Computed values

Calculations on the vapor-phase oxidative addition (OA) step Pt(CH3)2(CO) + H2O → PtH(CH3)2(OH)(CO) with PW6B95-D3(BJ)//ωB97X-D3(BJ) (remark: the same calculation in ωB97M-V missed its lab check on activation energies) yield a singlet TS enthalpy relative to isolated reactants (T = 298 K) of 113.0 kJ mol⁻¹.

Calculations on the gas-phase abstraction Ti(CH3)2Cp2 + O → Ti(CH2)(CH3)Cp2 + OH with ωB97M-V//ωB97X-D3(BJ) (remark: this method missed its lab check on activation energies) yield an enthalpy of activation at 298 K (triplet pathway, from separated reactants) of -7.1 kJ mol⁻¹.

Calculations on the gas-phase reaction MoH2Cp2 + Si(OCH3)(OSiH3)3 → MoH2(CH3O)Cp + Si(OSiH3)3(cyclo[CHCHCHCHCH]) (second reactant: a molecular model of a methoxy group; surface modeled: silica) with PBE0-D3(BJ)//ωB97X-D3(BJ) (remark: not checked against measurements; the saddle lies below the separated products) yield a singlet TS enthalpy relative to isolated reactants (T = 298 K) of 196.8 kJ mol⁻¹.

With ωB97M-V//ωB97X-D3(BJ), we obtain for the gas-phase protolysis Rh(MeCp)(chd) + HI → Rh(chd)I + MeCpH (MeCpH: 1-methylcyclopentadiene, chd: 1,3-cyclohexadiene) (remark: this method missed its lab check on activation energies; the saddle lies below the separated products) a singlet TS enthalpy relative to isolated reactants (T = 298 K) of 56.6 kJ mol⁻¹.